With rev-vdW-DF2//r²SCAN+rVV10, we obtain for the etch step (*Ge)2(*GeBr)GeBr + MeOH(g) → (*Ge)2(*GeBr)Ge(OCH3) + HBr(g) (MeOH replacing Br) on Ge(100)(2×1) with two Br atoms per dimer (one on each Ge) (1.28 nm² cell) (remark: r2SCAN+rVV10 missed its lab check on barriers; the saddle may be that of another motion) an intrinsic activation barrier (referenced to the adsorbed reactants) of 0.98 eV, a transition-state energy relative to the separated reactants of 0.78 eV, an E(TS) − E(adsorbed products) of 0.36 eV and an effective barrier (largest energy rise from an earlier to a later state along the pathway, including desorption) of 0.98 eV.
Calculations on the reaction SiH2Br2(g) → SiH2Br* + Br* (dissociative adsorption) at two neighbouring rebonded atoms at a step's foot (bare Si and bare Si) on otherwise hydrogen-covered silicon (001)-(2×1) surface with SB steps in the rebonded configuration (4.73 nm² cell) with r²SCAN+rVV10 (remark: this method missed its lab check on barriers; a lower path may exist) yield a transition-state energy relative to the adsorbed state of 0.01 eV, a transition-state energy relative to the separated reactants of -0.38 eV, an activation energy of the reverse reaction of 2.31 eV and an effective energy barrier (largest climb from any state to any later state on the path) of 0.01 eV.
Calculations on the reaction Si-O-H* + AlMe3 → Si-O-AlMe2* + CH4 (next cycle's ligand exchange; following O-H* + SiCl4 → O-SiCl3* + HCl and then O-SiCl3* + H2O → O-SiCl2(OH)* + HCl and then O-SiCl2(OH)* + H2O → O-SiCl(OH)2* + HCl and then O-SiCl(OH)2* + H2O → O-Si(OH)3* + HCl; the grafted Si is bonded to one O of the surface) on α-cristobalite SiO2(101) surface with 4.9 single silanol groups/nm² (1.63 nm² cell) with rev-vdW-DF2//r²SCAN+rVV10 (remark: r2SCAN+rVV10 missed its lab check on barriers) yield a transition-state energy above the adsorbed reactants of 0.48 eV, a transition-state energy relative to the separated reactants of -0.58 eV and an E(TS) − E(adsorbed products) of 1.55 eV.
Calculations on the etch step *AlF + *O + HF(g) + HF(g) → *AlF-F + *O-H + HF(g), where F is shared with Al (HF splitting its H-F bond over AlF and O, with a second HF as the proton's relay) on fluorinated α-Al2O3(1-102) (8.2 nm⁻² terminal F, 8.2 nm⁻² bridging F) (at a site with one Al that starts bonded to O at 1.83, O at 1.85, O at 1.88, O at 1.94, O at 2.00 and F at 1.93 Å, 1.22 nm² cell) with HSE06-D3(BJ)//r²SCAN+rVV10 (remark: not checked against measurements; a barrierless path may exist; a higher saddle may lie on the way; the barrier may be largely the molecule's release from another site; the saddle covers only a later part of the step; the surface is metastable, as it has a lower form) yield an intrinsic activation barrier (referenced to the adsorbed reactants) of 2.61 eV and a transition-state energy relative to the separated reactants of 0.58 eV.
With rev-vdW-DF2//r²SCAN+rVV10, we obtain for the reaction WF5* → WF4* + F* (further dissociation; following WF6 → WF5* + F*; the grafted W is bonded to three N of the surface) on clean β-Si3N4(0001) (1.50 nm² cell) (remark: not checked against measurements; the starting surface has a lower form) an activation energy Ea of 0.64 eV and an activation energy of the reverse reaction of 2.55 eV.